{"compound": "TiIrCuAl", "space_group": "F-43m", "method": "BLYP", "volume per atom [Å^3/atom]": 14.8}
{"compound": "orthorhombic tungsten trioxide", "space_group": "Pbcn, no. 60", "method": "GGA-PBEsol", "remark": "without LO-TO splitting", "highest Γ-point phonon frequency [cm^-1]": 1063}
{"compound": "rhombohedral PdCuO2", "space_group": "R-3m, no. 166", "method": "WC", "volume per atom [Å^3/atom]": 11.0}
{"compound": "GdMoN3", "space_group": "Cmcm", "method": "PBEsol+SOC", "largest single-site spin moment (m_max) [μ_B]": 6.717, "maximum absolute m_orb over all atomic sites [μ_B]": 0.020}
{"compound": "tetragonal Ga4AsBi3", "space_group": "I-42m, no. 121", "method": "LAK", "N(E) within ~0.4 eV of E_F [states/eV per atom]": 0.051}
{"compound": "orthorhombic ZrGe2C3", "space_group": "Imm2, no. 44", "system": "at the lattice parameters of ZrSi2C3", "method": "B3LYP", "computed band gap [eV]": 1.90}
{"compound": "η-Ti3N2", "system": "pressure: 5 GPa", "method": "HSE", "volume per atom [Å^3/atom]": 10.7}
{"compound": "PdS2Cl6", "space_group": "P-1", "system": "at 2 GPa", "method": "r2SCAN+D3(BJ)", "remark": "doubtful: it relaxed to a cell whose proportions differ from the given one's by over 8%", "computed band gap [eV]": 1.43}
{"compound": "trigonal Ti2S", "space_group": "P-3m1, no. 164", "method": "r²SCAN", "remark": "without LO-TO splitting", "highest Γ-point phonon frequency [cm^-1]": 389}
{"compound": "cubic Hf2MoCu", "space_group": "Fm-3m, no. 225", "method": "HSE", "remark": "doubtful: it includes the strain energy of another functional's geometry", "formation energy per atom [eV/atom]": -0.06}
{"compound": "cubic Ti3AlC", "space_group": "Pm-3m, no. 221", "method": "LAK", "N(E) within ~0.2 eV of E_F [states/eV per atom]": 0.569}
{"compound": "Sr2Ni2InSn5", "space_group": "Amm2", "method": "r2SCAN+rVV10", "formation energy per atom [eV/atom]": -0.47}
{"compound": "Li2CdSiSe2Te2", "space_group": "Fmm2", "method": "MS2", "remark": "doubtful: it includes the strain energy of another functional's geometry", "formation energy per atom [eV/atom]": -0.68}
{"compound": "zinc-blende beryllium oxide", "system": "biaxial ε_∥ = +3%, (001) plane", "expt.": "unstrained BeO (bromellite, P63mc): highest zone-centre phonon = 1097 cm⁻¹ (Raman)", "method": "GGA-PBEsol", "remark": "without LO-TO splitting", "highest Γ-point phonon frequency [cm^-1]": 683}
{"compound": "tetragonal LaPbO2Br", "space_group": "I4mm, no. 107", "system": "(001) biaxial strain, ε_∥ = +2%, ε_⊥ = 0", "method": "GGA-PBEsol", "computed lowest direct band-gap energy E_dir [eV]": 2.942}
{"compound": "tetragonal La4SnS3", "space_group": "I4/mmm, no. 139", "method": "HSE", "c33 [GPa]": 180.0, "c44 [GPa]": 26.00, "max. Γ phonon freq. (computed cell) [cm^-1]": 255.9, "Poisson's ratio from the Hill-averaged bulk and shear moduli": 0.258, "longitudinal sound velocity v_l (polycrystalline) [km s⁻¹]": 4.664, "transverse acoustic velocity v_T in polycrystalline form [km s⁻¹]": 2.665}